With hybrid DFT (HSE06), we obtain for the (11-20) facet of BaCaIrGa (space group R3m, No. 160) (4.3 Å film) a density of states within about 0.2 eV of the Fermi energy of 0.574 states/eV per atom. Calculations on Ru2Pt3 (space group R-3m) with optB88-vdW yield a density of states within about 0.2 eV of the Fermi energy of 1.051 states/eV per atom. With DFT (r2SCAN), we obtain for the (110) surface of Ti2FeIr (space group Fm-3m) (8.5 Å film) (remark: doubtful) a density of states within about 0.2 eV of the Fermi energy of 0.666 states/eV per atom, a spin polarization around the Fermi energy of -20.64 % and a maximum site-projected spin moment of 2.344 Bohr magnetons. With DFT (PBEsol), we obtain for Au4Cu2Zn3 (space group C2/m, No. 12) a density of states within about 0.2 eV of the Fermi energy of 0.274 states/eV per atom. With DFT-LDA, we obtain for the (100) facet of SrMnSi (space group P4/nmm, No. 129) (3.9 Å film) a density of states within about 0.2 eV of the Fermi energy of 0.998 states/eV per atom, a spin polarization around the Fermi energy of -9.16 % and a maximum site-projected spin moment of 2.425 Bohr magnetons. Calculations on the (100) facet of CsCo2P2 (space group I4/mmm, No. 139) (12.7 Å film) with DFT (r2SCAN) yield a density of states within about 0.2 eV of the Fermi energy of 0.287 states/eV per atom, a spin polarization around the Fermi energy of -13.84 % and a maximum site-projected spin moment of 1.002 Bohr magnetons. Calculations on the (11-20) facet of Ta2NbWC4 (space group R3m, No. 160) (4.7 Å film) with DFT (PBEsol) yield a density of states within about 0.2 eV of the Fermi energy of 0.565 states/eV per atom. With r²SCAN+SOC, we obtain for the (101) surface of RuRh4Al5 (space group P4/mmm) (8.7 Å film) a density of states within about 0.2 eV of the Fermi energy of 0.446 states/eV per atom.